Computed values

RhO(chd)* → Rh(chd)* + O* on the Rh(100) surface, chd: 1,3-cyclohexadiene by rev-vdW-DF2 (remark: this method puts whole depositions too far uphill) -> reaction energy (each species adsorbed separately) -0.08 eV